TaWS₄ in #35 / r2SCAN+rVV10 / Re(ε) at 633 nm 9.6 / imaginary part of the dielectric function at 633 nm 0.44
ZrMnAu4 in P4/mmm / r²SCAN / Re(ε) at 633 nm 2.8 / imaginary part of the dielectric function at 633 nm 17
Ni₆RuGa in #69 / r²SCAN / Re(ε) at 633 nm -13 / imaginary part of the dielectric function at 633 nm 26
Hf₂TaRu₅Si₂ in #127 / r²SCAN / Re(ε) at 633 nm 25 / imaginary part of the dielectric function at 633 nm 23
Au₂Zn₇ in #164 / r²SCAN / Re(ε) at 633 nm -21 / imaginary part of the dielectric function at 633 nm 28
Sr₃Zn₂Si₂ in #12 / r²SCAN / Re(ε) at 633 nm 3.9 / imaginary part of the dielectric function at 633 nm 14
Sc2Ni3IrGe4 in P-4m2 / r²SCAN / Re(ε) at 633 nm 2.2 / imaginary part of the dielectric function at 633 nm 20
W₃Mo₄ in #139 / r²SCAN / Re(ε) at 633 nm 4.1 / imaginary part of the dielectric function at 633 nm 30
VMo₄ in #12 / r²SCAN / Re(ε) at 633 nm -0.42 / imaginary part of the dielectric function at 633 nm 28
PdPtZn in Cm / r²SCAN / Re(ε) at 633 nm -9.4 / imaginary part of the dielectric function at 633 nm 18
Pd₂AuIn in #225 / r²SCAN / Re(ε) at 633 nm -6.6 / imaginary part of the dielectric function at 633 nm 9.9
SrPdBi₂ in #129 / r2SCAN+rVV10 / Re(ε) at 633 nm -7.4 / imaginary part of the dielectric function at 633 nm 7.3
Ba₂Pd₅Ge₄ in #64 / r²SCAN / Re(ε) at 633 nm -0.78 / imaginary part of the dielectric function at 633 nm 13
Zr₂Pd₂Al in #15 / r²SCAN / Re(ε) at 633 nm -5.4 / imaginary part of the dielectric function at 633 nm 17
Ba2SnN2 in Cmce / r²SCAN / Re(ε) at 633 nm 8.6 / imaginary part of the dielectric function at 633 nm 3.2
Zr₄Pt₂N in #227 / r²SCAN / Re(ε) at 633 nm 4.4 / imaginary part of the dielectric function at 633 nm 18
GdPaMn₄Si₄ in #123 / r²SCAN / Re(ε) at 633 nm 6.8 / imaginary part of the dielectric function at 633 nm 18
ZrTi₂ in #63 / r²SCAN / Re(ε) at 633 nm -3.5 / imaginary part of the dielectric function at 633 nm 29
BaPd₄SnP₂ in #123 / r²SCAN / Re(ε) at 633 nm -5.4 / imaginary part of the dielectric function at 633 nm 12
SrZrCu₄Al₂ in #187 / r²SCAN / Re(ε) at 633 nm 1.7 / imaginary part of the dielectric function at 633 nm 17
Ca₃Zn₂Ge₄ in #12 / r²SCAN / Re(ε) at 633 nm 13 / imaginary part of the dielectric function at 633 nm 19
BaCa2Ge4 in Immm / r²SCAN / Re(ε) at 633 nm 9.4 / imaginary part of the dielectric function at 633 nm 10
Ba2Au6Sn3 in P-62m / r²SCAN / Re(ε) at 633 nm -5.4 / imaginary part of the dielectric function at 633 nm 13
Sc5Mg2Pd2Pt in P4/mbm / r²SCAN / Re(ε) at 633 nm -5.0 / imaginary part of the dielectric function at 633 nm 18